{"formula": "the reaction Ir(MeCp)(chd)* → Ir(cyclo[C(CH2)CHCHCHCH])(chd)* + H* on Ir(211) precovered with 7.7 NH per nm²", "case": "1.82 nm² cell, chd: 1,3-cyclohexadiene", "xc": "harmonic transition-state theory on RPBE//rev-vdW-DF2", "remark": "an adsorbate's ring lies on the surface, and has nearly left its metal; may be too fast, as any rise to the separated fragments isn't counted; the reactant is unbound in this method, so this means little", "log10 k_fwd (s⁻¹) at 200 °C": 2.2, "log10 k_fwd (s⁻¹) at 300 °C": 4.1, "log10 k_fwd (s⁻¹) at 400 °C": 5.4}
{"formula": "reaction NiCp(NO)* → Ni(NO)* + (Cp)* on Ni/Si-terminated NiSi(010) (axes b < a < c)", "xc": "harmonic transition-state theory on RPBE//rev-vdW-DF2", "remark": "no saddle, and the path may rise further", "log10 k_fwd (s⁻¹) at 200 °C": 3.3, "log10 k_fwd (s⁻¹) at 300 °C": 5.0, "log10 k_fwd (s⁻¹) at 400 °C": 6.2, "base-10 logarithm of the per-site reverse rate constant in s⁻¹ at 300 °C and unit coverages": 4.9, "base-10 logarithm of the reactive sticking coefficient at 300 °C": -1.2}
{"formula": "Al(N(CH3)2)(acac)* → Al(acac)* + N(CH3)2* on the Al/Ru-terminated RuAl(110) surface", "case": "acac: acetylacetonate", "xc": "harmonic transition-state theory on optB88-vdW//rev-vdW-DF2", "remark": "the same calculation in rev-vdW-DF2 missed its lab check on barriers", "log10 k_fwd (s⁻¹) at 200 °C": 3.0, "log10 k_fwd (s⁻¹) at 300 °C": 4.6, "log10 k_fwd (s⁻¹) at 400 °C": 5.7, "base-10 logarithm of the per-site reverse rate constant in s⁻¹ at 300 °C and unit coverages": 9.6}
{"formula": "reaction Pt(CH3)3(Cp)* → Pt(CH3)3* + (Cp)* on Si-terminated PtSi(011) (axes b < a < c) precovered with 2.5 H per nm²", "case": "A = 1.58 nm²", "xc": "harmonic transition-state theory on r²SCAN+rVV10//rev-vdW-DF2", "remark": "the same calculation in rev-vdW-DF2 missed its lab check on clean surfaces' barriers; the path may rise further; only an estimate, as no saddle converged; may be too fast, as any rise to the separated fragments isn't counted", "log10 k_fwd (s⁻¹) at 200 °C": 9.8, "log10 k_fwd (s⁻¹) at 300 °C": 10.3, "log10 k_fwd (s⁻¹) at 400 °C": 10.6}
{"formula": "reaction SiH2I2* → SiH2I* + I* on Si-terminated tetragonal MoSi2(112) precovered with 2.4 (CH3)3CN per nm²", "case": "A = 1.65 nm²", "xc": "harmonic transition-state theory on rev-vdW-DF2", "remark": "this method missed its lab check on clean surfaces' barriers", "log10 k_fwd (s⁻¹) at 200 °C": 7.5, "log10 k_fwd (s⁻¹) at 300 °C": 8.3, "log10 k_fwd (s⁻¹) at 400 °C": 8.9, "base-10 logarithm of the per-site reverse rate constant in s⁻¹ at 300 °C and unit coverages": -0.1}
{"formula": "the reaction SiF2N(CH3)2* → N(CH3)2* + SiF2* on Si/Ti-terminated C54-TiSi2(131) (axes a < b < c)", "xc": "harmonic transition-state theory on RPBE//rev-vdW-DF2", "log10 k_fwd (s⁻¹) at 200 °C": 8.9, "log10 k_fwd (s⁻¹) at 300 °C": 9.7, "log10 k_fwd (s⁻¹) at 400 °C": 10.3, "base-10 logarithm of the per-site reverse rate constant in s⁻¹ at 300 °C and unit coverages": 8.0}
{"formula": "MoO2F2* → MoOF2* + O* on Mo(110) precovered with 10.7 O/nm²", "case": "A = 1.12 nm²", "xc": "harmonic transition-state theory on r²SCAN+rVV10//rev-vdW-DF2", "remark": "the same calculation in rev-vdW-DF2 missed its lab check on clean surfaces' barriers; the layer rearranges into a higher form than its reference, and a lower one may exist; the layer has a lower arrangement that the search missed; the barrier may be far too high, as the path may not begin at the reactant's lowest pose", "log10 k_fwd (s⁻¹) at 200 °C": 2.7, "log10 k_fwd (s⁻¹) at 300 °C": 4.4, "log10 k_fwd (s⁻¹) at 400 °C": 5.7}
{"formula": "the reaction N2O* → N2* + O* on Ru(0001) precovered with 0.6 cymene per nm²", "case": "1.59 nm² cell, cymene: p-cymene", "xc": "harmonic transition-state theory on rev-vdW-DF2", "remark": "this method missed its lab check on clean surfaces' barriers", "log10 k_fwd (s⁻¹) at 200 °C": 11.4, "log10 k_fwd (s⁻¹) at 300 °C": 11.6, "log10 k_fwd (s⁻¹) at 400 °C": 11.7, "base-10 logarithm of the per-site reverse rate constant in s⁻¹ at 300 °C and unit coverages": -13.8}